| Compound | Space group | System | Functional | Remark | Result |
|---|---|---|---|---|---|
| (110) tetragonal V<sub>3</sub>Mn<sub>2</sub>Co surface | P4/mmm | 8.1 Å film | DFT (PBEsol) | - | surface energy σ 3.00 J m-2 |
| monoclinic Ba<sub>2</sub>Mn<sub>2</sub>As<sub>2</sub>O | C2/m | neutral interstitial hydrogen, 28-atom cell | r2SCAN meta-GGA | - | computed maximum bandgap in the neighbourhood of the Fermi energy 0.605 eV; computed occupied-unoccupied gap 0.605 eV |
| WNiSi | - | (001) film, about 10 Å thick (on the ordered crystal's own axes) | DFT-LDA | - | DOS within ~0.2 eV of E<sub>F</sub> 0.606 states/eV per atom |
| rhombohedral AgNCO | R-3 | sulfur substituting for oxygen, 1 in 6 | HSE06 hybrid DFT | - | unit-cell parameter a 16.12 angstrom; length of lattice vector c 5.821 angstrom; average distance from the dopant atom to the nearest neighboring atom 1.622 angstrom; relative change in mean atomic volume 2.797 % |
| Sr2CaAu2 | P4/mbm | Sc substituting for Ca, 1 in 6 | DFT-LDA | - | DOS within ~0.4 eV of E<sub>F</sub> 0.633 states/eV per atom |
| hexagonal Fe<sub>3</sub>In | P6<sub>3</sub>/mmc | neutral indium vacancy, 24-atom cell | MS1 | - | DOS within ~0.4 eV of E<sub>F</sub> 0.642 states/eV per atom; near-E<sub>F</sub> spin polarization -35.23 %; M<sub>tot</sub> per cell 45.93 μ_B; maximum atom-resolved spin moment 2.639 μ_B |
| trigonal La<sub>6</sub>IrTe<sub>2</sub> | P31m | phosphorus substituting for tellurium, 1 in 6 | r²SCAN+SOC | - | DOS within ~0.4 eV of E<sub>F</sub> 0.997 states/eV per atom |
| Sr3Ca3As4P2 | P-62m | - | r2SCAN meta-GGA | - | hole effective mass (harmonic mean over directions) 0.537 m_0; formation energy referenced to the P-62m phases of Ca<sub>3</sub>As<sub>2</sub>P and Sr<sub>3</sub>As<sub>2</sub>P 11.45 meV/atom |
| Ba3Mg2Zn | P4/mmm | - | DFT (PBEsol) | without LO-TO splitting | highest Γ-point phonon frequency 157 cm-1 |
| rhombohedral Zr<sub>5</sub>S<sub>8</sub> | R-3m | tellurium substituting for sulfur (4-fold site), 1 in 32 | r2SCAN meta-GGA | doubtful: the cells may differ in a second way, such as a distortion that only some of them made, so their differences needn't come from the stated change | unit-cell parameter a 7.330 angstrom; length of lattice vector c 18.17 angstrom; relative change in mean atomic volume 2.080 % |
| SbIn3S6 | P21/m | - | DFT-LDA | doubtful: it includes the strain energy of another functional's geometry | ΔE<sub>f</sub> -0.63 eV/atom |
| monoclinic La<sub>4</sub>BiAsPTe | P2/m | - | DFT (PBEsol) | - | cell volume per atom 30.6 Å³/atom |